{"formula": "wurtzite GaN", "case": "manganese–magnesium defect pair (Mn_Ga–Mg_Ga), charge -1, spin 2, about Cs symmetry, nucleus: Mn with 4 N at 1.89 to 2.02 Å, part of the defect and with the most spin", "xc": "PBEsol on HSE06 geometries", "remark": "transition-metal guests' couplings missed their lab check; the orbital term is left out, and may be large", "isotropic ⁵⁵Mn hyperfine coupling a [MHz]": -84.9, "axial ⁵⁵Mn hyperfine coupling b (A∥ = a + 2b) [MHz]": -17.7}